DFT results

r2SCAN ΔSCF predicts that an O atom (neighbours Ga at 1.81 Å (which has 4 O), Ga at 1.87 Å (5 O), Ga at 2.03 Å (6 O); 3.82 Å from the defect) at interstitial H (charge -1; as H on metal; nearest metals Ga at 1.6 Å, Ga at 1.8 Å, Ga at 2.8 Å, Ga at 2.8 Å and Ga at 3.0 Å) in amorphous Ga<sub>2</sub>O<sub>3</sub> (a-Ga<sub>2</sub>O<sub>3</sub>) (remark: not checked against measurements; a learned potential made the glass; usually not the lowest form at this charge; includes a lasting rearrangement of the glass; without the cell's charged background, about 0.2 eV higher per unit of positive charge) has an O 1s binding energy relative to the average for oxygen in the defect-free film of 0.24 eV.
HSE06 ΔSCF gives an O atom (bonded to 1 Al at 1.90 Å and 2 Ge at 1.90 to 1.91 Å; 4.2 Å from the defect's centre; 0.6 Å into the amorphous Al2O3 from the interface) at a Ge dangling bond (backed by three Ge) with N in place of the Ge (charge 0; 1.2 Å into the Ge from the interface) in a stack of Al2O3 on Ge(001) (remark: atoms' shifts narrowly missed their lab check; one small model of the interface) an O 1s BE shift (reference: mean peak position inside the amorphous Al<sub>2</sub>O<sub>3</sub>, defect absent) of 0.65 eV.
PBEsol ΔSCF on r2SCAN geometries predicts that a F-for-O substitution paired with a Sr-for-Zr substitution (F<sub>O</sub>–Sr<sub>Zr</sub>) in baddeleyite (zirconia) (charge -1, on the O site with 3 Zr at 2.05 to 2.16 Å, atom: O with 2 Zr at 1.95 to 2.05 Å and 1 Sr at 2.28 Å, 2.3 Å from the defect) (remark: such values missed their lab check) has a ΔE<sub>B</sub>(O 1s) relative to the same site in the perfect lattice of -0.56 eV and an O 1s binding energy minus its site-averaged value in the defect-free lattice of -0.79 eV.
HSE06 ΔSCF on r2SCAN geometries predicts that a Zr-for-Y substitution (Zr<sub>Y</sub>) in cubic yttrium oxide (Ia-3) (charge -1, on the Y site with 6 O at 2.25 to 2.33 Å, atom: O with 3 Y at 2.19 to 2.28 Å and 1 Zr at 2.74 Å, 2.7 Å from the defect) (remark: such values missed their lab check) has an E<sub>B</sub>(O 1s) − E<sub>B</sub>(O 1s, perfect crystal) of -0.80 eV.
r2SCAN ΔSCF predicts that an O atom (of a hydroxyl; neighbours Ga at 2.07 Å (which has 5 O), In at 2.12 Å (4 O); H at 0.979 Å; 0.98 Å from the defect) at interstitial H (charge +1; as a hydroxyl; nearest metals Ga at 2.5 Å, In at 2.6 Å, In at 2.7 Å, Ga at 2.9 Å and Zn at 3.0 Å) in amorphous indium gallium zinc oxide with an atomic ratio of In:Ga:Zn = 1:1:2 (remark: a learned potential made the glass; without the cell's charged background, about 0.2 eV higher per unit of positive charge) has an O 1s binding energy relative to the average for oxygen in the defect-free film of 1.49 eV.
LAK ΔSCF on r2SCAN geometries predicts that an O atom (of a hydroxyl; neighbours Ga at 1.92 Å (which has 4 O), Ga at 1.94 Å (5 O); H at 0.990 Å; 0.99 Å from the defect) at interstitial H (charge +1; as a hydroxyl; nearest metals Ga at 2.4 Å, Ga at 2.4 Å, Ga at 2.6 Å, Ga at 2.9 Å and Ga at 2.9 Å) in Ga-Zn-O in the amorphous phase (Ga:Zn at. ratio 2:1) (remark: a learned potential made the glass; includes a lasting rearrangement of the glass; without the cell's charged background, about 0.2 eV higher per unit of positive charge) has an O 1s binding energy relative to the average for oxygen in the defect-free film of 1.55 eV.
r2SCAN ΔSCF on r2SCAN+rVV10 geometries gives an O atom (in C5HF6O2; bonded to C, and to Hf of the surface) of reacted hexafluoroacetylacetone (enol) (split into C5HF6O2 (on Hf) and H (on O)) on aminated (001) surface of monoclinic HfO<sub>2</sub> with 3.8 bridging NH<sub>2</sub> and 3.8 bridging OH groups per nm² (coverage 0.95 × 10¹⁴ cm⁻²) (remark: not checked against measurements; the surface is metastable, as it has a lower form; other products may be lower) a core-level O 1s binding-energy shift relative to O bonded to C in gaseous Hhfac of -2.51 eV, an initial-state part of the O 1s shift (relative to O bonded to C in gaseous Hhfac) of -1.19 eV and a ΔBE_fs(O 1s) relative to O bonded to C in gas-phase Hhfac of -1.32 eV.
HSE06 ΔSCF on r2SCAN+rVV10 geometries predicts that an O atom (in CHO2; bonded to C, and to Ti of the surface; one of 2 alike) of reacted HCOOH (split into CHO2 (on Ti) and H (on O)) on TiO<sub>2</sub>(110) (rutile, clean surface) (coverage 0.87 × 10¹⁴ cm⁻²) (remark: not checked against measurements; other products may be lower) has an O 1s core-level shift (CLS) from the line of O bound to C in gas-phase HCOOH of -0.75 eV.
LAK ΔSCF on r2SCAN geometries predicts that an O atom (bonded to 3 Al at 1.75 to 1.80 Å; 2.4 Å from the defect's centre; 3.4 Å into the amorphous Al2O3 from the electrode's outer plane) at F on O's site (1.8 Å into the amorphous Al2O3 from the electrode's outer plane) in a stack of a-Al<sub>2</sub>O<sub>3</sub> between two W(110) contacts (6.2 extra O/nm²) (remark: atoms' shifts narrowly missed their lab check; one small model of the interface; the stack has a lower, rebuilt form; includes a wider rearrangement of the stack; atoms move off their sites; the shift's zero is unsure by a few tenths of an eV) has an O 1s CLS vs. the mean BE 3–5.5 Å from the metal in defect-free a-Al<sub>2</sub>O<sub>3</sub> of -0.51 eV.
r2SCAN ΔSCF on HSE06 geometries gives an O atom (bonded to 1 H at 0.97 Å and 2 Al at 1.79 to 1.85 Å; bonded to the added H; 3.8 Å into the amorphous Al2O3 from the interface) at an O vacancy with added H (charge +3; 4.7 Å into the amorphous Al2O3 from the interface) in a stack of bilayer of a-Al<sub>2</sub>O<sub>3</sub> on top of a-In<sub>3</sub>GaZn<sub>2</sub>O<sub>8</sub> (remark: atoms' shifts narrowly missed their lab check; one small model of the interface; includes a wider rearrangement of the stack; atoms move off their sites; the passivant doesn't stay bonded at the defect) an O 1s BE shift (reference: mean peak position inside the amorphous Al<sub>2</sub>O<sub>3</sub>, defect absent) of 2.47 eV.
HSE06 ΔSCF on r2SCAN geometries gives an O atom (of a hydroxyl; neighbours Ga at 1.92 Å (which has 5 O), In at 2.08 Å (5 O); H at 0.980 Å; 0.98 Å from the defect) at interstitial H (charge +1; as a hydroxyl; nearest metals Zn at 2.3 Å, Ga at 2.5 Å, In at 2.6 Å, In at 3.4 Å and In at 3.4 Å) in amorphous indium gallium zinc oxide with an atomic ratio of In:Ga:Zn = 4:1:1 (remark: a learned potential made the glass; includes a lasting rearrangement of the glass; without the cell's charged background, about 0.2 eV higher per unit of positive charge) an O 1s binding energy relative to the average for oxygen in the defect-free film of 1.63 eV.
HSE06 ΔSCF on r2SCAN geometries gives an O atom (of a hydroxyl; neighbours Ga at 1.91 Å (which has 5 O), Ga at 1.95 Å (5 O); H at 0.980 Å; 0.98 Å from the defect) at interstitial H (charge -1; as a hydroxyl; nearest metals Ga at 2.4 Å, Ga at 2.6 Å, Zn at 2.7 Å, Ga at 2.8 Å and In at 3.0 Å) in amorphous indium gallium zinc oxide with an atomic ratio of In:Ga:Zn = 1:4:1 (remark: a learned potential made the glass; it may ionize in a larger cell; metals trap two of the electrons, and in HSE06 such forms are almost never as stable as charge +1; without the cell's charged background, about 0.2 eV higher per unit of positive charge) an O 1s binding energy relative to the average for oxygen in the defect-free film of 1.71 eV.
HSE06 ΔSCF predicts that an O atom (bonded to 1 Si at 1.67 Å and 2 Hf at 2.11 to 2.27 Å; 4.7 Å from the defect's centre; 0.4 Å into the amorphous SiO2 from the SiO2/HfO2 interface nearest the channel's upper face) at an O vacancy (charge +2; 0.5 Å into the amorphous SiO2 from the SiO2/HfO2 interface nearest the channel's upper face) in a stack of HfO<sub>2</sub>/SiO<sub>2</sub>/Si(001) (remark: atoms' shifts narrowly missed their lab check; one small model of the interface; includes a wider rearrangement of the stack; the defect has rebonded away from its first site; a final state kept from drawing electrons into an empty level; not converged with the cell's size) has a ΔE<sub>B</sub>(O 1s) relative to the average inside the defect-free amorphous SiO<sub>2</sub> on the upper channel surface of 0.08 eV.
RPBE ΔSCF on r2SCAN+rVV10 geometries predicts that an O atom (bonded to H and C, and to Ta of the surface) of intact adsorbed EtCOOH on distorted, bare (100) slab of cubic TaN (coverage 0.65 × 10¹⁴ cm⁻²) (remark: not checked against measurements; the thin slab distorts; the surface is metastable, as it has a lower form; the slab is probably too thin, so it may be 0.4 eV off; at best metastable, as a reacted form is lower) has a core-level O 1s binding-energy shift (relative to O bonded to H and C in gaseous EtCOOH, after adding the adsorbate-free surface's work function) of -3.09 eV.
RPBE ΔSCF on r2SCAN+rVV10 geometries gives an O atom (bonded to H and Si, and to Ir of the surface; donating an H bond to O) of intact adsorbed SiMe3(OH) on O-covered Ir(111) (0.25 ML, fcc sites, 2×2) (coverage 0.98 × 10¹⁴ cm⁻²) (remark: not checked against measurements) a core-level O 1s binding-energy shift (relative to O bonded to H and Si in gaseous SiMe3(OH), after adding the adsorbate-free surface's work function) of -0.43 eV.
LAK ΔSCF on r2SCAN geometries gives the O atom (of those within 4 Å) whose 1s level changes most at an O vacancy holding one H (charge -1; with two electrons trapped on metals) in amorphous indium gallium zinc oxide with an atomic ratio of In:Ga:Zn = 3:1:1 (remark: not checked against measurements; a learned potential made the glass; without the cell's charged background, about 0.2 eV higher per unit of positive charge; most sites may ionize in a larger cell; some sites aren't minima in HSE06; some sites include a lasting rearrangement of the glass; most sites are probably less stable than at charge +1) a ΔBE(O 1s) vs. the defect-free film's O mean, avg. of the 3 sites bonded to 3 In + 1 Ga of 0.22 eV, a ΔBE(O 1s) vs. the defect-free film's O mean, avg. of the 5 sites bonded to 3 In + 1 Zn of -0.41 eV and a mean O 1s binding energy of the 3 sites bound to 4 In minus that of all O atoms in the defect-free film of -0.65 eV.